DFT results

formula  case  functional  remark  spin-up minus spin-down s-electron count in the atomic PAW sphere [electrons]
low-density amorphous InGaZnO4 (5.53 g/cm³)  H atom (neighbours Ga at 1.58 Å (which has 3 O); nearest O at 2.44 and 2.61 Å) at an O vacancy holding one H (charge 0; as H on metal; the missing O was bonded to 1 In, 2 Ga and 1 Zn; nearest metals Ga at 1.8 Å, In at 2.5 Å, Ga at 2.6 Å, Zn at 2.6 Å and Zn at 3.3 Å)  HSE06 on r²SCAN geometries  a learned potential made the glass; it may ionize in a larger cell; this form is never the stable one in HSE06  0.003